Calculated properties

Al₂CaSiO₆ in C2 by DD-r2SCANH => calculated VBM–CBM gap 8.53 eV
cubic CsSnBr3 in Pm-3m by HSE06 => calculated VBM–CBM gap 0.86 eV
KBrO₃ in R3m by PBE => calculated VBM–CBM gap 4.00 eV
(SF2)(SO2F2) in Cmm2 by r2SCAN+D4 => calculated VBM–CBM gap 3.19 eV